Computed values

compound	space group	system	functional	remark	result
wurtzite ZnO	P63mc	N on O's site next to interstitial Zn, charge +2, spin 1/2, about C1 symmetry, nucleus: Zn with 4 O at 1.92 to 2.26 Å, 1 N at 2.11 Å and 5 Zn at 2.48 to 2.65 Å, part of the defect, 2.11 Å from the atom with the most spin	PBEsol on HSE06 geometries	the sign means little, as η is near 1	CQ(⁶⁷Zn) 16.5 MHz
InGaZnO4	P2/m	Mn on Ga's site, Ga and Zn ordered in rows, charge 0, spin 2, about Cs symmetry, nucleus: Zn with 4 O at 1.97 to 2.03 Å, 3.13 Å from the atom with the most spin, mean of 2 alike	DD-PBE0 on HSE06 geometries	-	CQ(⁶⁷Zn) 8.73 MHz; ∫(ρ↑ − ρ↓) dV over the atom's Voronoi cell 0.003 electrons